Simulation summary

PBEsol predicts that Ni3PdO4 (Fmmm) has a bulk modulus B0 of 203 GPa.

SevenNet-l3i5 (machine-learned potential) predicts that CoMo3 (Immm) has a bulk modulus B0 of 241 GPa.

rVV10 predicts that NiC2N2SeS (Cm) has a bulk modulus B0 of 28 GPa.

PBEsol predicts that MnPdNi4 (F-43m) has a bulk modulus B0 of 191 GPa.

HSE06 gives CaCu2Sn (R-3m) a bulk modulus B0 of 50 GPa.

r²SCAN predicts that KCaYF6 (P-6) has a bulk modulus B0 of 82 GPa.

SevenNet-l3i5 (machine-learned potential) gives MgZn4HgSe4Te2 (Cm) a bulk modulus B0 of 47 GPa.

PBEsol predicts that MgCuP (P63mc) has a bulk modulus B0 of 97 GPa.

PET-OMat-S (machine-learned potential) gives Hg3ZnSTe3 (Amm2) a bulk modulus B0 of 38 GPa.

PET-MAD-S 1.6 (machine-learned potential) predicts that SrCaNI (P-3m1) has a bulk modulus B0 of 48 GPa.

PET-OMat-S+D3(BJ) (machine-learned potential) predicts that Sr2CrNbO6 (C2/m) (remark: not the ground state) has a bulk modulus B0 of 164 GPa.

PBEsol gives HgPbSn2Te4 (P2/m) a bulk modulus B0 of 47 GPa.

PBEsol gives CaPdSi (P4/nmm) a bulk modulus B0 of 71 GPa.

PBEsol predicts that ScInN2 (R-3m) has a bulk modulus B0 of 196 GPa.

SevenNet-l3i5 (machine-learned potential) gives CaY2Al9 (R-3m) a bulk modulus B0 of 67 GPa.

PBEsol predicts that AlNbO4 (aluminum niobate) (F-43m) has a bulk modulus B0 of 96 GPa.

HSE06 gives KBe4Sb3 (P4/mmm) a bulk modulus B0 of 36 GPa.

PET-OMat-S (machine-learned potential) gives stannite Ag2ZnSiS4 a bulk modulus B0 of 61 GPa.

PBEsol predicts that MgAg2Cu (I4/mmm) has a bulk modulus B0 of 101 GPa.

HISS gives K2LiBi (Cmcm) a bulk modulus B0 of 14 GPa.

PBEsol gives RbScTe2 (P63/mmc) a bulk modulus B0 of 32 GPa.

GFN1-xTB (tight binding) predicts that Al2PAs (R3m) has a bulk modulus B0 of 69 GPa.

PBEsol predicts that Ca2Ni (I4/mcm) has a bulk modulus B0 of 38 GPa.

r²SCAN gives MgTiIrGa (F-43m) a bulk modulus B0 of 162 GPa.

PBEsol gives GeZr2C3 (P3m1) a bulk modulus B0 of 151 GPa.

GAM predicts that Ta2Nb (P4/nmm) has a bulk modulus B0 of 189 GPa.

HSE12s gives Y4BiAsO4 (Cmmm) a bulk modulus B0 of 81 GPa.

SevenNet-0 (machine-learned potential) gives CdBe6S7 (R3m) a bulk modulus B0 of 86 GPa.

PBEsol predicts that InScY4Sb6 (Cm) has a bulk modulus B0 of 46 GPa.

PBEsol gives CdY2ScN (P4/mmm) a bulk modulus B0 of 94 GPa.

PBEsol predicts that Hf2Nb4CN5 (P3m1) has a bulk modulus B0 of 306 GPa.

PBEsol gives KGaTe2 (I4/mcm) a bulk modulus B0 of 21 GPa.